First-principles data

At the r2SCAN level, a (121)-oriented Ti3Ni4As4 surface [Immm] shows a surface energy γ of 1.0 J m⁻².
According to r2SCAN, the (510) surface of MgZr2O5 [C2/c] (remark: perhaps lowered by a distortion) has a surface energy γ of 1.2 J m⁻².
At the r2SCAN level, the (11-21) surface of BaAu5 [P6/mmm] shows a surface energy γ of 0.7 J m⁻².
According to r2SCAN, the (001) surface of LiPtZn3 [Cmcm] has a surface energy γ of 1.1 J m⁻².
At the r²SCAN+rVV10 level, a (310)-oriented pyrophosphoryl fluoride surface [Cmcm] (remark: perhaps lowered by a distortion) shows a surface energy γ of 0.1 J m⁻².
At the r2SCAN level, a (11-22)-oriented La3CuSnSe7 surface [P63] shows a surface energy γ of 0.6 J m⁻².
At the r2SCAN level, a (100)-oriented Mn5Ga2Si surface [I4/mmm] shows a surface energy γ of 1.6 J m⁻².
According to r²SCAN+rVV10, a (010)-oriented CuAsTe surface [Pnma] has a surface energy γ of 0.5 J m⁻².
According to r²SCAN+rVV10, a (101)-oriented yavapaiite-type BaZr(PO4)2 surface has a surface energy γ of 0.8 J m⁻².
According to r2SCAN, a (001)-oriented CuHg2GaS4 surface [I-42m] has a surface energy γ of 0.3 J m⁻².
At the r2SCAN level, a (100)-oriented chalcopyrite-type BeSiP2 surface shows a surface energy γ of 1.4 J m⁻².
At the r2SCAN level, the (110) surface of B2 TiOs [Pm-3m] shows a surface energy γ of 3.2 J m⁻².
According to r2SCAN, a (001)-oriented surface of Ba2O(SO4) [C2/m] has a surface energy γ of 0.3 J m⁻².
According to r²SCAN+rVV10, a (010)-oriented fluorine surface [Cmce] has a surface energy γ of 0.1 J m⁻².
According to r2SCAN, the (101) surface of Ag2HgGeTeSe3 [P1] has a surface energy γ of 0.2 J m⁻².
At the r2SCAN level, the (110) surface of Ca2BiMnO6 [P-1] (remark: perhaps lowered by a distortion) shows a surface energy γ of 0.9 J m⁻².
At the r2SCAN level, the (10-11) surface of TbFe2Al [P-3m1] shows a surface energy γ of 1.6 J m⁻².
At the r2SCAN level, a (21-31)-oriented Mg2In surface [P-62m] shows a surface energy γ of 0.7 J m⁻².
At the r2SCAN level, a (010)-oriented La3Th3Si4 surface [Amm2] shows a surface energy γ of 1.2 J m⁻².
At the r2SCAN level, a (10-10)-oriented rubidium telluride surface [P63/mmc] shows a surface energy γ of 0.2 J m⁻².
According to r2SCAN, the (100) surface of SrS3 [Aea2] has a surface energy γ of 0.3 J m⁻².
At the r2SCAN level, a (001)-oriented TaNi9Sb2 surface [P4/mmm] shows a surface energy γ of 1.5 J m⁻².
At the r²SCAN+rVV10 level, the (023) surface of Sm4AlS2 [Cmcm] shows a surface energy γ of 1.1 J m⁻².
At the r²SCAN+rVV10 level, a (001)-oriented scheelite-type calcium selenate surface shows a surface energy γ of 0.7 J m⁻².